First-principles data

crystal  system  method  Cd–Te(leaving group) distance [angstrom]  imaginary-mode frequency ν_i (magnitude) [cm⁻¹]  length of the partially formed Cd-Cl bond [angstrom]  entering group–reaction centre–leaving group angle [deg]
first transition state of Cd-Te bond breaking in the aqueous etching of CdTe by HCl (modeled with the Cd(OH)(H2O)2-TeH cluster)  3 further explicit waters, etchant at 1 mol/L, its parts already together, a path on which the metal first binds the new group; at this point: Cd-Cl forms  B3LYP-D4/C-PCM  2.782  68  3.013  165